{"formula": "TiPdCuIn(110)", "sg": "#216", "case": "8.9 Å film", "xc": "DFT-HSE06", "remark": "doubtful: it includes the strain energy of another functional's geometry", "γ_surf [J/m^2]": 1.6}